We ran HSE06 on an O vacancy with added H and NH2 near the interface of SiO2 on Si(001) (model 2) (0.8 Å deep in Si, measured from interface 1) (remark: one site in one model; a lower structure may be missing; this method missed its lab check) and found that its +2/0 trap level above the silicon valence band edge is 0.23 eV.